DFT results

transition-state theory on rev-vdW-DF2//r²SCAN+rVV10 run on methylated amorphous SiO2 (a model of SiOCH), with 2.8 Si-CH3 and 1.4 OH per nm², RuO4 adsorbed on a full inhibitor layer of acetic acid (bound by AcOH + OH* → C2H3O2* + H2O; 0.7 per nm²), 1.45 nm² cell, gas at 10 Pa (remark: not checked against measurements; one patch of a glass that a learned potential made; the slab may have a lower form; with estimated vibrations) finished: log10(equilibrium coverage) of the molecularly adsorbed species at 250 °C, as a fraction of sites and with reactions neglected = -7.8